First-principles data

Formula, Space group, Theory, Result
pyrochlore Hg2Ni2OF6, -, r2SCAN+U, elastic tensor component C11 166 GPa; elastic tensor component C12 94.0 GPa; elastic tensor component C44 32.1 GPa
barium magnesium gallium germanide (Ba2MgGa4Ge3), "P-4m2, no. 115", r²SCAN, elastic tensor component C11 69.0 GPa; elastic tensor component C12 50.7 GPa; elastic tensor component C13 33.8 GPa; elastic tensor component C33 72.9 GPa; elastic tensor component C44 31.8 GPa; elastic tensor component C66 29.6 GPa